Calculated properties

Compound & System & Method & Remark & Result \\
\hline
short-circuited Ag(001)/wurtzite AlN(0001)/Ag(001) capacitor & single-domain slab with 8 cation planes, fcc silver strained to fit it, atomically abrupt interfaces, plane 1 at the tail end of the polarization vector & r2SCAN+rVV10 & not checked against measurements; the electrode is strained by up to 7.0%; an electrode reconstructed & density of states at the Fermi level in cation plane 7 0.0051 per eV per cation; density of states at the Fermi level in cation plane 8 0.032 per eV per cation \\
short-circuited V(001)/KNbO$_{3}$(001)/V(001) capacitor with a tetragonal P4mm film & 16 cation planes thick, ending in NbO2 below and KO above, bcc V strained to fit the film, abrupt single-domain model, polarized away from the top interface, planes counted from the interface that the polarization points away from & r2SCAN+rVV10 & not checked against measurements; the electrode is strained by up to 5.8% & density of states at the Fermi level in cation plane 7 0.0022 per eV per cation; density of states at the Fermi level in cation plane 8 0.13 per eV per cation; density of states at the Fermi level in cation plane 9 0.0019 per eV per cation; density of states at the Fermi level in cation plane 10 0.13 per eV per cation; density of states at the Fermi level in cation plane 11 0.0019 per eV per cation; density of states at the Fermi level in cation plane 12 0.14 per eV per cation \\
Ru/o-HfO$_{2}$/Ru stack in short circuit ((001)-oriented Pca2_1 film, (0001)-oriented metal) & 8 cation planes thick, hcp Ru strained to fit the film, abrupt single-domain model, polarization counted from cubic fluorite, polarized from bottom to top, with one O moved from the film's outermost layer into the electrode at the bottom interface, one per 79 Å², neutral cell, planes counted from the interface that the polarization points away from & r2SCAN+rVV10 & not checked against measurements; the electrode is strained by up to 6.4%; the moved atom left the layer that it was put in & density of states at the Fermi level in cation plane 7 0.0060 per eV per cation; density of states at the Fermi level in cation plane 8 0.14 per eV per cation \\
short-circuited Ir(001)/PbZr$_{0.5}$Ti$_{0.5}$O$_{3}$(001)/Ir(001) capacitor with a tetragonal P4mm film & 16 cation planes thick, ending in (Zr,Ti)O2 below and PbO above, ordered alloy, fcc Ir strained to fit the film, abrupt single-domain model, polarized away from the top interface, planes counted from the interface that the polarization points away from & r2SCAN+rVV10 & not checked against measurements & density of states at the Fermi level in cation plane 7 4.3e-05 per eV per cation; density of states at the Fermi level in cation plane 8 2.5e-06 per eV per cation; density of states at the Fermi level in cation plane 9 5.7e-06 per eV per cation; density of states at the Fermi level in cation plane 10 1.1e-05 per eV per cation; density of states at the Fermi level in cation plane 11 3e-05 per eV per cation; density of states at the Fermi level in cation plane 12 0.00021 per eV per cation \\